Calculated properties

Formula; Space group; Case; Method; Remark; Calculated min. direct gap [eV]
AgNbS3; R3c; uniaxial strain ∥ [1-100]: +1.2%; HSE06@PBE; -; 1.027
GaAlAsSb; P3m1; under uniaxial strain of +1.6% in the [0001] direction, other dimensions fixed; DFT (PBE); doubtful: the gap is so narrow that the bands may be crossed or inverted; 0.053
BaZnAsF; P4/nmm; -; GLLB-SC; -; 0.509
wurtzite CuH; -; (10-10) plane strained biaxially by -2%; r2SCAN meta-GGA; -; 1.588
MoSeTe; P-6m2; (0001) plane strained biaxially by -1.5%; LDA (VWN); -; 0.727
MgCd2Se3; P21; -0.5% uniaxial strain along [010]; HSE03; -; 2.014
PbSrTi2O6; Pmm2; -; PBEsol0; -; 4.968
cubic antiperovskite Ba3NBi; -; -; r2SCAN meta-GGA; doubtful: the gap is so narrow that the bands may be crossed or inverted; 0.140